Compound & Symmetry & Method & Result \\
\hline
Gd-Pd-Ga compound GdPd2Ga & Pnma & r2SCAN & magnetic moment on the gadolinium atom 7.10 μB \\
Fe-Ni-Rh-Zn compound FeNiRhZn & F-43m & r2SCAN & magnetic moment on the iron atom 3.32 μB; magnetic moment on the nickel atom 0.79 μB; magnetic moment on the rhodium atom 0.67 μB \\